DFT results

compound; symmetry; system; theory; remark; result
CdHgC4N4Se2S2; C2; -; r2SCAN; doubtful; harmonic mean of the directional hole effective masses 2.460 m_e
SrTaNO2; Ima2; -; r2SCAN; -; harmonic mean of the directional hole effective masses 0.518 m_e
Ag2Cd2In2TeSe5; P1; -; HSE06; doubtful; harmonic mean of the directional hole effective masses 0.245 m_e
Sr2SiO4; I4/mmm; -; LDA; -; harmonic mean of the directional hole effective masses 1.128 m_e
InAlN2; P3m1; +1.5% uniaxial strain along [0001]; LAK; -; "harmonic mean of the directional hole effective masses 0.533 m_e; strain-induced change in total energy 2.716 meV/atom; σ (uniaxial, tension positive) 4.675 GPa"
RbLiGeF6; P312; -; PBEsol; doubtful; harmonic mean of the directional hole effective masses 8.226 m_e
HfGeO4; I-4m2; -; revTPSS; -; harmonic mean of the directional hole effective masses 3.381 m_e
Cd2SnSiSb4; I-4; -; TASK; -; harmonic mean of the directional hole effective masses 0.092 m_e